First-principles data

In6MoO12 (#148), Mo vacancy (VMo)
functional: r²SCAN with HSE06 band edges
no. of unpaired e⁻ (charge -6): 0.00

Y2MoO3(SeO3)3 (#2), F atom occupying an O lattice site (FO), site 2i at 0.08 0.6 0.38
functional: hybrid DFT (HSE06)
(+/0) charge transition level above the VBM: 3.06 eV
(+/0) charge transition level below the CBM: 1.12 eV
(0/-) charge transition level above the VBM: 3.44 eV
(0/-) charge transition level below the CBM: 0.75 eV

CdInSbTe (R3m), Sb vacancy
functional: hybrid DFT (HSE06)
remark: further charges may be stable
(3+/+) charge transition level above the VBM: 0.21 eV
(3+/+) charge transition level below the CBM: 0.60 eV
(+/-) charge transition level above the VBM: 0.53 eV
(+/-) charge transition level below the CBM: 0.28 eV

Y3InO (#221), (100) slab, outermost layer Y2O, subsurface YIn
functional: DFT (r2SCAN)
electron work function: 3.05 eV